Simulation summary

[r²SCAN] IrAl (CsCl prototype), Σ5 (310)[001] symmetric tilt GB, P on Ir site, X_Ir substitutional at the GB, distance to GB plane 1.6 Å, one X atom per 0.85 nm² (remark: not checked against measurements): impurity segregation energy with respect to a substitutional lattice site in bulk IrAl (negative if bound) = -1.08 eV